Simulation summary

[HSE06 on r2SCAN geometries] aluminum nitride (P63mc, hexagonal), [0001](10-10) slip, interplanar spacing 1.79 Å at the slip plane (remark: not checked against measurements; a relaxation didn't converge; the crystal came apart on this path, so it's no barrier to slip): unstable stacking energy, atoms relaxed only perpendicular to the fault plane = 5327 mJ/m²
[RPBE//rev-vdW-DF2] reaction of adsorbed H2 with adsorbed Cl to give adsorbed HCl and adsorbed H on Si-terminated PtSi(011) (lattice constants b < a < c): activation barrier with respect to the separately adsorbed reactants = 1.23 eV
[r2SCAN+rVV10] aminated monoclinic HfO2(001) (bridging NH2: 3.8 nm⁻², bridging OH: 3.8 nm⁻²), Si atom (in C3H9Si; bonded to 3 C, and to N of the surface) of reacted SiMe3Cl (split into C3H9Si (on N) and Cl (on Hf)), areal coverage of 0.95 per square nanometer (remark: the surface is metastable, as it has a lower form; other products may be lower): internuclear distance of the silicon-carbon bond = 1.86 angstrom, r(Si_ads–N_surf) = 1.80 angstrom, vertical distance above the highest heavy atom of the adsorbate-free surface = 2.1 angstrom
[rev-vdW-DF2//r2SCAN+rVV10] Si0.5Ge0.5(100)(2×1) with two Cl per dimer (one on each atom), etch step (*Si)GeCl3 → *SiCl + GeCl2(g) (GeCl2 leaving; once the site has reacted with 2 HCl), initial-state bond distances at the Ge site: 2.15, 2.16 and 2.16 Å to Cl, 2.45 Å to Si, with two of these bonds (2.16, 2.45 Å) breaking, surface cell of 1.22 nm² (remark: r2SCAN+rVV10 missed its lab check on barriers; includes the strain of a crowded layer; one random arrangement of the alloy): reaction barrier height = 0.63 eV
[r2SCAN] near-interfacial V_O in an amorphous ZrO2/Al2O3 bilayer, both layers amorphous, 4.2 Å from interface 1 in a-ZrO2, coordinated by 3 Zr (remark: one site in one model; the glass itself may hold the carrier; the same calculation in HSE06 missed its lab check): ε(+1/0) − E_VBM, a-ZrO2 = 3.59 eV, ε(0/-1) − E_VBM, a-ZrO2 = 3.89 eV
[RPBE//r2SCAN+rVV10] amorphous Al2O3 with 7.2 F per nm², reaction Al* + 3 F* + C2H6(g) → Al vacancy + AlF2(C2H5)(g) + HF(g) at a top Al atom (originally bonded to 2 O and 2 F), 1.11 nm² cell (remark: r2SCAN+rVV10 missed its lab check on which materials etch; one patch of a glass that a learned potential made; the surface is metastable, as it has a lower form): overall reaction energy per removed atom = 3.50 eV
[HSE06-D3(BJ)//r2SCAN+rVV10] amorphous Si2N2O with 1.7 NH2, 3.4 OH and 3.4 NH per nm², reaction O-H* + Si3H8 → O-SiH(SiH3)2* + H2, 1.18 nm² cell (remark: not checked against measurements; its edge-sharing tetrahedra may be unusually reactive; one patch of a glass that a learned potential made; the slab has a lower form): ΔE_rxn (separated reactants → adsorbed products) = -1.11 eV, reaction energy including product desorption, relative to the separated reactants = -1.13 eV
[harmonic transition-state theory on rev-vdW-DF2] surface reaction MoO(HCl)(NH2)(ads) → MoO(NH2)(ads) + HCl(ads) on Mo/N-terminated β-Mo2N(001) (remark: this method missed its lab check on barriers; only an estimate, as no saddle converged): log10 of the reverse rate coefficient in s⁻¹ per surface site at 300 °C, for unit coverages of the reacting species = 4.9